Calculated properties

r²SCAN+rVV10 predicts that Ge3Se4 (space group P-1) has a magnetization M of 0.00 μB per atom.

DFT (r2SCAN) predicts that Lu2Co2Al intermetallic (space group Immm) has a magnetization M of 0.00 μB per atom.

DFT (r2SCAN) predicts that AgInSeS (space group I212121) has a magnetization M of 0.00 μB per atom.

r²SCAN+rVV10 predicts that zinc-blende GaN (space group F-43m) has a magnetization M of 0.00 μB per atom.

HSE06+D3 predicts that Cu2CdGeTe3S (space group Cm) has a magnetization M of 0.00 μB per atom.

DFT (r2SCAN) predicts that Zr8C4O3 (space group R-3m) has a magnetization M of 0.00 μB per atom.

DFT (r2SCAN) gives lithium copper sulfide (LiCu2S2) (space group P-3m1) a magnetization M of 0.00 μB per atom.

DFT (r2SCAN) gives silver oxide (AgO2) (space group P42/mnm) a magnetization M of 0.00 μB per atom.